The band of the symmetric Si-H stretch of SiH2 bonded to Cl and Ge (one mode per cell) at the reacting site after the step SiH2Cl2(g) → SiH2Cl* + Cl* (at the two atoms of one dimer (bare Si and bare Ge)) on (2×1) Si(001) with H termination everywhere else (2.4 nm² cell) was studied in r2SCAN+rVV10 (remark: not checked against measurements; the product may have lower forms), where its infrared intensity per cell for polarization perpendicular to the surface equals 0.4 km/mol.
Within r²SCAN, the pair of off-center substitutional Cl atoms on Ru sites in Ru in P6$_3$/mmc (96-site supercell, Cl pair at 4.21 Å on lattice sites 4.27 Å apart, no neighbours of the host in common, 3 Ru neighbours per Cl) is found to have a relaxation volume change ΔV_rel on pairing of 0.7 Å³, a max. displacement of a matrix atom of 0.10 angstrom, a lower of the 2 different partial charges on chlorine from Bader analysis of -0.47 e, a higher of the 2 different partial charges on chlorine from Bader analysis of -0.46 e, a shortest Cl-Ru interatomic distance, lower of 2 distinct values of 2.26 angstrom and a minimum Cl–Ru separation (largest of its 2 different values) of 2.29 angstrom.
A Ga atom (neighbours O at 1.87, 1.91 and 1.92 Å; H at 1.55 Å; nearest metal In at 3.01 Å; 1.55 Å from the defect) at an O vacancy with one H 2.3 Å away (charge -1; as H on metal; the missing O was bonded to 1 In and 2 Ga; the metals nearest to the vacant site are Ga at 1.7 Å, In at 1.7 Å, Ga at 2.2 Å, Zn at 3.2 Å and In at 3.2 Å) in amorphous oxide with a metal composition of In:Ga:Zn = 2:1:1 was studied in r2SCAN ΔSCF (remark: not checked against measurements; a learned potential made the glass; it may ionize in a larger cell; metals trap two of the electrons, and in HSE06 such forms are almost never as stable as charge +1; without the cell's charged background, about 0.2 eV higher per unit of positive charge), where its EB(Ga 2p) − ⟨EB(Ga 2p, defect-free film)⟩ equals 0.12 eV.
Within transition-state theory on r2SCAN+rVV10, an isolated Ga adatom on the bare InAs(110) surface (remark: this method missed its lab check on barriers) is found to have a surface-diffusion hop rate per path, second-lowest-barrier direction, 25 °C of 22000 s⁻¹, a surface-diffusion hop rate per path, second-lowest-barrier direction, 100 °C of 840000 s⁻¹, a surface-diffusion hop rate per path, second-lowest-barrier direction, 250 °C of 5.5e+07 s⁻¹ and a surface-diffusion hop rate per path, second-lowest-barrier direction, 400 °C of 5.5e+08 s⁻¹.